Relaxed structures from a DFT study of Ru(cymene)(chd) adsorbed on Ru(10-15) precovered with 0.6 cymene per nm²

They can include metastable forms and reference structures, such as a clean host or a free molecule. Learned potentials proposed many of the starting structures, and made any amorphous part.

A slab (C26H36Ru101), relaxed in rev-vdW-DF2 with the first 50 atoms held:
163
Lattice="14.2115 0 0 -6.4626 11.9131 0 0 0 25" pbc="T T F"
Ru 7.378 0.919 6
Ru 6.086 3.301 6
Ru 4.793 5.684 6
Ru 3.501 8.067 6
Ru 2.208 10.449 6
Ru 0.273 0.148 6.134
Ru -1.02 2.53 6.134
Ru -2.312 4.913 6.134
Ru -3.605 7.296 6.134
Ru -4.897 9.678 6.134
Ru 4.793 1.058 6.803
Ru 3.501 3.441 6.803
Ru 2.208 5.824 6.803
Ru 0.916 8.206 6.803
Ru -0.377 10.589 6.803
Ru 11.899 0.287 6.937
Ru 10.607 2.67 6.937
Ru 9.314 5.053 6.937
Ru 8.022 7.435 6.937
Ru 6.729 9.818 6.937
Ru 2.208 1.198 7.607
Ru 0.916 3.581 7.607
Ru -0.377 5.963 7.607
Ru -1.669 8.346 7.607
Ru -2.962 10.729 7.607
Ru 9.314 0.427 7.741
Ru 8.022 2.81 7.741
Ru 6.729 5.192 7.741
Ru 5.437 7.575 7.741
Ru 4.144 9.957 7.741
Ru -0.377 1.338 8.411
Ru -1.669 3.72 8.411
Ru -2.962 6.103 8.411
Ru -4.254 8.485 8.411
Ru -5.547 10.868 8.411
Ru 6.729 0.567 8.544
Ru 5.437 2.949 8.544
Ru 4.144 5.332 8.544
Ru 2.852 7.714 8.544
Ru 1.559 10.097 8.544
Ru 11.25 1.477 9.214
Ru 9.957 3.86 9.214
Ru 8.665 6.242 9.214
Ru 7.372 8.625 9.214
Ru 6.08 11.008 9.214
Ru 4.144 0.706 9.348
Ru 2.852 3.089 9.348
Ru 1.559 5.471 9.348
Ru 0.267 7.854 9.348
Ru -1.026 10.237 9.348
Ru 8.673 1.625 9.997
Ru 7.38 4.003 9.998
Ru 6.076 6.374 10.01
Ru 4.785 8.766 10.01
Ru 3.504 11.147 10.005
Ru 1.564 0.85 10.146
Ru 0.274 3.229 10.129
Ru -1.021 5.616 10.117
Ru -2.306 7.993 10.129
Ru -3.608 10.387 10.146
Ru 6.083 1.759 10.785
Ru 4.791 4.137 10.783
Ru 3.503 6.529 10.787
Ru 2.217 8.902 10.788
Ru 0.903 11.285 10.789
Ru 10.591 5.734 10.95
Ru 9.293 8.142 10.931
Ru 8.005 10.517 10.917
Ru 13.176 0.981 10.968
Ru 11.893 3.368 10.953
Ru 3.481 1.883 11.649
Ru 2.178 4.269 11.635
Ru 0.877 6.658 11.627
Ru -0.416 9.04 11.642
Ru -1.677 11.422 11.632
Ru 10.585 1.108 11.701
Ru 9.287 3.507 11.714
Ru 7.993 5.882 11.721
Ru 6.715 8.209 11.757
Ru 5.393 10.703 11.77
Ru 0.886 2.062 12.336
Ru -0.374 4.427 12.312
Ru -1.724 6.791 12.331
Ru -2.965 9.134 12.348
Ru -4.266 11.563 12.416
Ru 7.984 1.24 12.46
Ru 6.688 3.631 12.457
Ru 5.41 5.984 12.472
Ru 2.785 10.804 12.452
Ru 4.064 8.4 12.636
Ru 9.987 6.943 13.07
Ru 5.513 1.437 13.222
Ru 12.557 2.211 13.163
Ru 4.191 3.77 13.209
Ru 11.271 4.598 13.168
Ru 1.552 8.588 13.228
Ru 8.65 9.257 13.168
Ru 0.3 10.97 13.227
Ru 7.38 11.695 13.164
Ru 2.9 6.109 13.297
Ru 6.132 9.468 13.826
H 8.823 1.758 14.292
C -3.804 9.944 14.619
C -3.687 11.397 14.623
H 5.752 6.262 14.697
H -2.845 9.392 14.664
H -2.664 11.779 14.671
H 3.935 2.074 14.849
C 3.423 8.557 14.823
H 0.772 4.655 14.947
H 2.746 9.424 14.998
C 1.708 0.282 15.104
C 11.719 2.027 15.234
H 1.495 2.431 15.191
C -1.278 2.8 15.238
C 10.416 4.11 15.219
C 2.804 7.263 15.17
C -4.954 9.305 15.211
C -6.058 11.591 15.249
C 10.452 2.684 15.255
C -1.333 4.231 15.282
C -2.586 4.878 15.335
H -0.22 6.081 15.331
C 3.638 6.106 15.348
C 4.81 8.853 15.331
C 8.08 10.126 15.336
H 3.562 11.798 15.269
C 9.181 1.896 15.371
H 9.467 4.618 15.384
H 10.122 7.334 15.356
H 11.772 0.973 15.508
H -0.352 2.331 15.549
H 7.732 3.537 15.534
C -0.08 5.013 15.552
H -2.619 5.926 15.636
C 5.118 6.34 15.618
H 1.805 7.277 15.626
C 1.99 1.631 15.773
H 13.877 0.206 15.856
C 9.367 0.484 15.92
C 3.468 1.998 15.863
H 3.186 5.28 15.91
H 8.435 7.434 15.942
C 9.39 7.976 15.901
H 4.823 9.832 15.863
H 1.929 11.886 15.948
H 7.269 9.724 15.957
H 7.157 1.973 16.114
C 8.04 2.63 16.077
C 5.344 7.729 16.223
H 3.585 2.981 16.345
H 5.504 5.553 16.289
H 4.045 1.263 16.446
H 6.411 7.87 16.454
H 0.195 4.902 16.618
H 9.786 0.498 16.941
H 9.784 8.086 16.929
H 8.318 2.905 17.109
C 1.442 1.635 17.218
H 4.807 7.772 17.193
H 0.358 1.484 17.286
H 1.675 2.599 17.696
H 1.929 0.84 17.805

A slab (C26H36Ru101), relaxed in rev-vdW-DF2 with the first 50 atoms held:
163
Lattice="14.2115 0 0 -6.4626 11.9131 0 0 0 25" pbc="T T F"
Ru 7.378 0.919 6
Ru 6.086 3.301 6
Ru 4.793 5.684 6
Ru 3.501 8.067 6
Ru 2.208 10.449 6
Ru 0.273 0.148 6.134
Ru -1.02 2.53 6.134
Ru -2.312 4.913 6.134
Ru -3.605 7.296 6.134
Ru -4.897 9.678 6.134
Ru 4.793 1.058 6.803
Ru 3.501 3.441 6.803
Ru 2.208 5.824 6.803
Ru 0.916 8.206 6.803
Ru -0.377 10.589 6.803
Ru 11.899 0.287 6.937
Ru 10.607 2.67 6.937
Ru 9.314 5.053 6.937
Ru 8.022 7.435 6.937
Ru 6.729 9.818 6.937
Ru 2.208 1.198 7.607
Ru 0.916 3.581 7.607
Ru -0.377 5.963 7.607
Ru -1.669 8.346 7.607
Ru -2.962 10.729 7.607
Ru 9.314 0.427 7.741
Ru 8.022 2.81 7.741
Ru 6.729 5.192 7.741
Ru 5.437 7.575 7.741
Ru 4.144 9.957 7.741
Ru -0.377 1.338 8.411
Ru -1.669 3.72 8.411
Ru -2.962 6.103 8.411
Ru -4.254 8.485 8.411
Ru -5.547 10.868 8.411
Ru 6.729 0.567 8.544
Ru 5.437 2.949 8.544
Ru 4.144 5.332 8.544
Ru 2.852 7.714 8.544
Ru 1.559 10.097 8.544
Ru 11.25 1.477 9.214
Ru 9.957 3.86 9.214
Ru 8.665 6.242 9.214
Ru 7.372 8.625 9.214
Ru 6.08 11.008 9.214
Ru 4.144 0.706 9.348
Ru 2.852 3.089 9.348
Ru 1.559 5.471 9.348
Ru 0.267 7.854 9.348
Ru -1.026 10.237 9.348
Ru 8.666 1.616 10.035
Ru 7.377 4.003 10.009
Ru 6.087 6.385 10.012
Ru 4.783 8.763 9.997
Ru 3.493 11.149 10.014
Ru 1.569 0.841 10.132
Ru 0.279 3.236 10.117
Ru -1.019 5.613 10.108
Ru -2.297 7.991 10.123
Ru -3.61 10.377 10.114
Ru 6.085 1.761 10.782
Ru 4.786 4.139 10.786
Ru 3.507 6.537 10.782
Ru 2.214 8.907 10.788
Ru 0.904 11.305 10.787
Ru 13.181 0.971 10.942
Ru 11.884 3.367 10.938
Ru 10.596 5.734 10.943
Ru 9.314 8.128 10.917
Ru 8.007 10.52 10.913
Ru 2.19 4.279 11.641
Ru 0.882 6.652 11.627
Ru -0.413 9.037 11.637
Ru -1.717 11.407 11.617
Ru 10.592 1.106 11.717
Ru 3.468 1.877 11.651
Ru 9.289 3.503 11.704
Ru 7.995 5.875 11.73
Ru 6.71 8.219 11.738
Ru 5.375 10.682 11.758
Ru 0.878 2.072 12.32
Ru -0.408 4.413 12.321
Ru -1.722 6.762 12.34
Ru -2.932 9.134 12.319
Ru -4.31 11.56 12.39
Ru 6.676 3.665 12.453
Ru 5.399 5.98 12.475
Ru 2.789 10.793 12.458
Ru 7.997 1.288 12.61
Ru 4.113 8.422 12.609
Ru 12.601 2.213 13.076
Ru 11.289 4.578 13.111
Ru 10.006 6.941 13.082
Ru 8.695 9.241 13.097
Ru 4.157 3.806 13.211
Ru 1.543 8.531 13.207
Ru 7.366 11.739 13.17
Ru 5.386 1.471 13.278
Ru 2.862 6.143 13.298
Ru 0.272 10.873 13.303
Ru 6.275 9.423 13.883
H 10.258 3.011 14.255
H 5.882 6.545 14.633
C -4.418 11.638 14.605
H 8.023 4.232 14.687
H -3.143 9.868 14.74
C -4.189 10.209 14.745
H 2.91 0.374 14.772
C 8.467 0.887 14.823
H 1.183 2.333 14.752
C 3.804 8.672 14.82
H 9.556 0.916 14.908
C 7.743 2.107 14.934
C 0.734 0.256 15.036
C 2.745 7.654 14.992
H 3.456 9.69 15.023
H 12.775 1.896 15.123
C 1.364 11.515 15.128
C 6.3 2.031 15.163
C 9.93 3.428 15.245
C 9.037 9.303 15.249
C 5.663 0.755 15.346
C 8.409 3.426 15.347
H -3.851 7.571 15.288
H 1.728 8.025 15.302
H 10.314 4.46 15.387
C 3.105 6.316 15.418
C 5.15 8.453 15.393
C -0.029 11.445 15.43
C 0.73 1.696 15.549
H 2.009 10.731 15.531
C 7.472 11.246 15.462
H 5.813 2.917 15.574
C 5.555 6.998 15.602
C 7.708 9.817 15.581
H 4.668 0.738 15.805
H 2.276 5.717 15.823
H 8.661 7.236 15.789
C 9.472 7.979 15.829
C -0.66 2.248 15.857
H -0.662 3.346 15.868
H 10.404 2.797 16.015
H -0.063 9.364 16.049
H 6.602 11.645 15.99
H 4.717 5.07 16.132
H -1.651 10.163 16.083
C 4.416 6.133 16.158
H 6.437 6.935 16.261
H 5.285 9.048 16.317
C -0.577 10.311 16.261
H 7.214 9.31 16.416
H 2.665 1.579 16.586
C 1.62 1.846 16.796
H 13.178 1.888 16.831
C 8.03 3.786 16.799
H 6.955 3.974 16.924
H 9.79 8.081 16.884
H 8.566 4.698 17.104
H 1.606 2.889 17.151
H 4.253 6.39 17.225
H -0.449 10.541 17.336
H 8.317 2.975 17.488
H 1.258 1.199 17.612

A slab (C26H36Ru101), relaxed in rev-vdW-DF2 with the first 50 atoms held:
163
Lattice="14.2115 0 0 -6.4626 11.9131 0 0 0 35" pbc="T T F"
Ru 7.378 0.919 6
Ru 6.086 3.301 6
Ru 4.793 5.684 6
Ru 3.501 8.067 6
Ru 2.208 10.449 6
Ru 0.273 0.148 6.134
Ru -1.02 2.53 6.134
Ru -2.312 4.913 6.134
Ru -3.605 7.296 6.134
Ru -4.897 9.678 6.134
Ru 4.793 1.058 6.803
Ru 3.501 3.441 6.803
Ru 2.208 5.824 6.803
Ru 0.916 8.206 6.803
Ru -0.377 10.589 6.803
Ru 11.899 0.287 6.937
Ru 10.607 2.67 6.937
Ru 9.314 5.053 6.937
Ru 8.022 7.435 6.937
Ru 6.729 9.818 6.937
Ru 2.208 1.198 7.607
Ru 0.916 3.581 7.607
Ru -0.377 5.963 7.607
Ru -1.669 8.346 7.607
Ru -2.962 10.729 7.607
Ru 9.314 0.427 7.741
Ru 8.022 2.81 7.741
Ru 6.729 5.192 7.741
Ru 5.437 7.575 7.741
Ru 4.144 9.957 7.741
Ru -0.377 1.338 8.411
Ru -1.669 3.72 8.411
Ru -2.962 6.103 8.411
Ru -4.254 8.485 8.411
Ru -5.547 10.868 8.411
Ru 6.729 0.567 8.544
Ru 5.437 2.949 8.544
Ru 4.144 5.332 8.544
Ru 2.852 7.714 8.544
Ru 1.559 10.097 8.544
Ru 11.25 1.477 9.214
Ru 9.957 3.86 9.214
Ru 8.665 6.242 9.214
Ru 7.372 8.625 9.214
Ru 6.08 11.008 9.214
Ru 4.144 0.706 9.348
Ru 2.852 3.089 9.348
Ru 1.559 5.471 9.348
Ru 0.267 7.854 9.348
Ru -1.026 10.237 9.348
Ru 8.674 1.62 10.009
Ru 7.377 4.004 10.006
Ru 6.085 6.388 10.009
Ru 4.799 8.771 10.012
Ru 3.507 11.153 10.013
Ru 1.572 0.852 10.109
Ru 0.277 3.236 10.122
Ru -1.017 5.613 10.12
Ru -2.31 8 10.12
Ru -3.6 10.379 10.121
Ru 6.077 1.757 10.797
Ru 4.787 4.14 10.8
Ru 3.497 6.522 10.797
Ru 2.2 8.904 10.796
Ru 0.909 11.291 10.796
Ru 13.172 0.972 10.934
Ru 11.877 3.369 10.949
Ru 7.997 10.512 10.934
Ru 10.6 5.749 10.952
Ru 9.296 8.116 10.958
Ru 0.891 6.651 11.649
Ru -0.397 9.041 11.642
Ru -1.695 11.419 11.649
Ru 10.585 1.119 11.739
Ru 3.478 1.888 11.651
Ru 9.294 3.488 11.711
Ru 2.184 4.266 11.651
Ru 7.995 5.888 11.715
Ru 6.711 8.264 11.739
Ru 5.415 10.645 11.752
Ru 0.877 2.016 12.328
Ru -0.4 4.382 12.33
Ru -1.667 6.809 12.314
Ru -3.012 9.194 12.33
Ru -4.298 11.557 12.328
Ru 7.969 1.237 12.469
Ru 6.673 3.625 12.474
Ru 5.383 6.008 12.472
Ru 4.091 8.387 12.473
Ru 2.8 10.772 12.472
Ru 12.605 2.175 13.082
Ru 8.697 9.394 13.084
Ru 7.416 11.734 13.088
Ru 5.485 1.427 13.235
Ru 4.19 3.819 13.238
Ru 11.311 4.583 13.159
Ru 2.895 6.199 13.235
Ru 9.986 6.968 13.164
Ru 1.614 8.581 13.236
Ru 0.319 10.962 13.236
H -0.691 7.524 14.64
H 7.452 4.223 14.742
H -2.366 9.449 14.762
H 8.575 2.876 15.113
C 9.475 4.844 15.178
C -2.309 5.285 15.2
C 9.233 6.257 15.15
C 10.804 4.357 15.28
H 8.208 6.601 15.307
C -2.555 6.707 15.285
C -3.89 7.175 15.349
C 8.321 3.916 15.36
H -1.307 4.926 15.434
C -1.376 7.636 15.516
H 10.969 3.325 15.598
C -1.753 9.109 15.618
H -0.84 9.73 15.622
H -4.095 8.195 15.674
H 7.979 3.957 16.41
H -2.311 9.327 16.544
H -0.152 6.2 16.665
C -0.566 7.213 16.757
H 0.278 7.905 16.895
H -1.194 7.25 17.662
H 0.89 2.05 19.175
H 6.842 11.367 19.285
H 1.473 3.669 19.564
C 1.061 2.744 20.013
H -1.08 3.313 20.006
H 6.418 9.829 20.071
C 6.964 10.779 20.206
H 11.39 0.727 20.306
H 8.03 10.541 20.32
H 2.377 1.14 20.695
C -0.265 3.044 20.69
C 2.049 2.139 21.025
H 2.967 2.754 21.097
C 11.81 0.524 21.293
C 6.448 11.529 21.4
C -0.292 3.677 21.981
Ru -0.72 1.596 22.241
H 10.466 1.912 22.276
H -1.01 4.45 22.266
C 11.286 1.207 22.419
C 1.397 2.022 22.392
C 6.999 11.34 22.699
H 7.87 10.69 22.815
C 0.624 3.114 22.921
H 1.967 1.437 23.124
C 11.892 1.061 23.703
C 12.959 0.121 23.83
H 10.086 3.282 23.993
H 0.647 3.431 23.967
H 11.778 3.791 24.212
C 10.955 3.224 24.667
H 9.357 0.928 24.849
H 6.978 11.901 24.802
C 11.367 1.774 24.932
C 10.207 0.975 25.548
H 10.668 3.716 25.608
H 12.196 1.789 25.662
H 4.048 11.857 25.778
H 9.857 1.448 26.478

A slab (C26H36Ru101), relaxed in rev-vdW-DF2 with the first 50 atoms held:
163
Lattice="14.2115 0 0 -6.4626 11.9131 0 0 0 35" pbc="T T F"
Ru 7.378 0.919 6
Ru 6.086 3.301 6
Ru 4.793 5.684 6
Ru 3.501 8.067 6
Ru 2.208 10.449 6
Ru 0.273 0.148 6.134
Ru -1.02 2.53 6.134
Ru -2.312 4.913 6.134
Ru -3.605 7.296 6.134
Ru -4.897 9.678 6.134
Ru 4.793 1.058 6.803
Ru 3.501 3.441 6.803
Ru 2.208 5.824 6.803
Ru 0.916 8.206 6.803
Ru -0.377 10.589 6.803
Ru 11.899 0.287 6.937
Ru 10.607 2.67 6.937
Ru 9.314 5.053 6.937
Ru 8.022 7.435 6.937
Ru 6.729 9.818 6.937
Ru 2.208 1.198 7.607
Ru 0.916 3.581 7.607
Ru -0.377 5.963 7.607
Ru -1.669 8.346 7.607
Ru -2.962 10.729 7.607
Ru 9.314 0.427 7.741
Ru 8.022 2.81 7.741
Ru 6.729 5.192 7.741
Ru 5.437 7.575 7.741
Ru 4.144 9.957 7.741
Ru -0.377 1.338 8.411
Ru -1.669 3.72 8.411
Ru -2.962 6.103 8.411
Ru -4.254 8.485 8.411
Ru -5.547 10.868 8.411
Ru 6.729 0.567 8.544
Ru 5.437 2.949 8.544
Ru 4.144 5.332 8.544
Ru 2.852 7.714 8.544
Ru 1.559 10.097 8.544
Ru 11.25 1.477 9.214
Ru 9.957 3.86 9.214
Ru 8.665 6.242 9.214
Ru 7.372 8.625 9.214
Ru 6.08 11.008 9.214
Ru 4.144 0.706 9.348
Ru 2.852 3.089 9.348
Ru 1.559 5.471 9.348
Ru 0.267 7.854 9.348
Ru -1.026 10.237 9.348
Ru 8.677 1.623 10.013
Ru 7.382 4.002 10.009
Ru 6.085 6.386 10.007
Ru 4.792 8.771 10.009
Ru 3.506 11.154 10.012
Ru 1.57 0.848 10.121
Ru 0.28 3.235 10.109
Ru -1.016 5.619 10.122
Ru -2.309 7.996 10.12
Ru -3.603 10.383 10.12
Ru 6.079 1.76 10.796
Ru 4.785 4.139 10.797
Ru 3.494 6.523 10.799
Ru 2.204 8.904 10.797
Ru 0.908 11.287 10.796
Ru 13.166 0.981 10.935
Ru 11.879 3.354 10.934
Ru 10.584 5.751 10.949
Ru 9.308 8.132 10.954
Ru 8.003 10.499 10.957
Ru 3.475 1.888 11.65
Ru -0.401 9.034 11.648
Ru -1.689 11.424 11.642
Ru 9.293 3.501 11.739
Ru 2.186 4.27 11.651
Ru 8.001 5.871 11.711
Ru 0.892 6.648 11.651
Ru 6.703 8.271 11.714
Ru 5.418 10.646 11.739
Ru 10.585 1.115 11.752
Ru 0.872 2.026 12.328
Ru -0.416 4.399 12.328
Ru -1.693 6.765 12.33
Ru -2.958 9.193 12.315
Ru -4.306 11.576 12.33
Ru 7.97 1.242 12.472
Ru 6.677 3.62 12.469
Ru 5.381 6.007 12.474
Ru 4.09 8.391 12.472
Ru 2.799 10.77 12.473
Ru 12.586 2.204 13.088
Ru 11.314 4.558 13.083
Ru 7.406 11.777 13.085
Ru 5.489 1.431 13.236
Ru 4.192 3.809 13.235
Ru 2.897 6.202 13.238
Ru 10.016 6.965 13.159
Ru 1.602 8.582 13.235
Ru 8.691 9.35 13.165
Ru 0.323 10.965 13.236
H -2.012 9.892 14.547
H 6.123 6.666 14.742
H -3.646 11.82 14.814
H 7.222 5.296 15.107
C 8.157 7.247 15.182
C -3.618 7.638 15.211
C 7.942 8.662 15.16
C 9.476 6.733 15.275
H 6.926 9.027 15.325
C -3.834 9.064 15.285
C -5.16 9.56 15.346
C 6.986 6.339 15.358
H -2.626 7.257 15.451
C -2.638 9.98 15.473
H 4.381 0.152 15.612
H 9.619 5.695 15.586
C -2.999 11.452 15.633
H -5.345 10.585 15.667
H 6.645 6.381 16.409
H -1.325 8.518 16.482
C -1.74 9.523 16.637
H -3.512 11.646 16.589
H -0.891 10.217 16.734
H -2.299 9.527 17.586
H -0.528 3.586 18.765
H 0.923 4.129 19.632
C -0.136 3.865 19.755
H 11.95 2.226 19.864
H -0.667 4.764 20.101
H 0.148 1.82 20.339
H -0.216 6.936 20.562
C -0.349 2.72 20.753
C 12.369 2.407 20.864
H 2.239 3.553 21.248
H 11.823 3.256 21.307
H 12.174 1.514 21.473
H -2.133 6.172 21.628
C -0.242 7.266 21.612
H -0.17 8.371 21.585
H 1.911 6.766 21.817
C 0.312 2.985 22.099
C 1.689 3.363 22.171
C -1.546 6.824 22.296
C 0.958 6.699 22.356
H -2.191 7.696 22.519
C -0.356 2.793 23.348
H 12.794 2.549 23.359
C 2.361 3.54 23.406
H 3.403 3.867 23.408
Ru 0.529 4.826 23.371
C -1.237 6.066 23.576
C 1.025 6.857 23.785
H -2.109 5.612 24.062
H 1.933 7.116 24.335
C -0.191 6.52 24.454
C 0.305 2.967 24.591
C 1.661 3.404 24.642
H -0.259 2.85 25.519
H -0.262 6.503 25.545
H 3.144 4.391 25.855
C 2.355 3.633 25.955
H 2.825 2.705 26.321
H 1.645 3.973 26.721

A slab (C10H14Ru100), relaxed in rev-vdW-DF2 with the first 50 atoms held:
124
Lattice="14.2115 0 0 -6.4626 11.9131 0 0 0 25" pbc="T T F"
Ru 7.378 0.919 6
Ru 6.086 3.301 6
Ru 4.793 5.684 6
Ru 3.501 8.067 6
Ru 2.208 10.449 6
Ru 0.273 0.148 6.134
Ru -1.02 2.53 6.134
Ru -2.312 4.913 6.134
Ru -3.605 7.296 6.134
Ru -4.897 9.678 6.134
Ru 4.793 1.058 6.803
Ru 3.501 3.441 6.803
Ru 2.208 5.824 6.803
Ru 0.916 8.206 6.803
Ru -0.377 10.589 6.803
Ru 11.899 0.287 6.937
Ru 10.607 2.67 6.937
Ru 9.314 5.053 6.937
Ru 8.022 7.435 6.937
Ru 6.729 9.818 6.937
Ru 2.208 1.198 7.607
Ru 0.916 3.581 7.607
Ru -0.377 5.963 7.607
Ru -1.669 8.346 7.607
Ru -2.962 10.729 7.607
Ru 9.314 0.427 7.741
Ru 8.022 2.81 7.741
Ru 6.729 5.192 7.741
Ru 5.437 7.575 7.741
Ru 4.144 9.957 7.741
Ru -0.377 1.338 8.411
Ru -1.669 3.72 8.411
Ru -2.962 6.103 8.411
Ru -4.254 8.485 8.411
Ru -5.547 10.868 8.411
Ru 6.729 0.567 8.544
Ru 5.437 2.949 8.544
Ru 4.144 5.332 8.544
Ru 2.852 7.714 8.544
Ru 1.559 10.097 8.544
Ru 11.25 1.477 9.214
Ru 9.957 3.86 9.214
Ru 8.665 6.242 9.214
Ru 7.372 8.625 9.214
Ru 6.08 11.008 9.214
Ru 4.144 0.706 9.348
Ru 2.852 3.089 9.348
Ru 1.559 5.471 9.348
Ru 0.267 7.854 9.348
Ru -1.026 10.237 9.348
Ru 8.668 1.62 10.019
Ru 7.382 4.006 10.018
Ru 6.088 6.387 10.007
Ru 4.798 8.767 10.01
Ru 3.503 11.147 10.016
Ru 1.569 0.851 10.114
Ru 0.279 3.232 10.113
Ru -1.015 5.618 10.112
Ru -2.309 7.996 10.112
Ru -3.605 10.377 10.112
Ru 6.079 1.758 10.781
Ru 4.779 4.144 10.794
Ru 3.494 6.519 10.793
Ru 2.205 8.905 10.796
Ru 0.915 11.277 10.772
Ru 13.173 0.977 10.932
Ru 11.88 3.361 10.93
Ru 10.587 5.743 10.932
Ru 9.296 8.127 10.933
Ru 8.003 10.508 10.933
Ru 3.474 1.879 11.647
Ru -0.414 9.038 11.642
Ru -1.725 11.409 11.629
Ru 10.595 1.121 11.727
Ru 9.305 3.503 11.727
Ru 2.183 4.262 11.654
Ru 8.003 5.882 11.742
Ru 0.888 6.652 11.652
Ru 6.709 8.261 11.745
Ru 5.412 10.647 11.748
Ru 0.872 2.018 12.335
Ru -0.414 4.404 12.328
Ru -1.714 6.783 12.335
Ru -3.005 9.165 12.335
Ru -4.3 11.548 12.335
Ru 7.983 1.232 12.5
Ru 6.675 3.656 12.47
Ru 5.384 6.018 12.465
Ru 4.094 8.388 12.472
Ru 2.85 10.745 12.474
Ru 12.584 2.207 13.081
Ru 11.297 4.581 13.082
Ru 10 6.963 13.083
Ru 8.704 9.346 13.084
Ru 7.411 11.733 13.083
Ru 4.152 3.83 13.23
Ru 2.906 6.191 13.228
Ru 1.602 8.521 13.228
Ru 5.405 1.397 13.274
Ru 0.262 10.877 13.274
H 7.335 4.135 14.362
C 8.36 1.401 14.67
H 9.302 1.952 14.693
H 2.999 11.442 14.845
C 1.987 11.878 14.81
C 7.144 2.081 15.068
C 7.196 3.575 15.346
C 0.895 11.088 15.298
C -0.389 11.759 15.318
C 6.001 1.298 15.383
H 5.022 3.899 15.415
H 1.948 9.207 15.527
H 9.372 3.809 15.576
H -1.248 11.206 15.706
H 5.165 1.746 15.923
C 5.94 4.14 15.996
H 6.002 5.235 16.048
C 1.136 9.791 16.019
C 8.446 3.979 16.145
H 0.227 9.174 16.052
H 8.4 5.052 16.381
H 5.8 3.743 17.014
H 8.504 3.414 17.09
H 1.472 9.967 17.058
